DFT results

Within r²SCAN, Hf3TiRh4As4 (space group P-43m) is found to have a me* of 0.42 m₀.
Within HSE, Sr2ThLi2Te5 (space group C2/m) is found to have a me* of 0.43 m₀.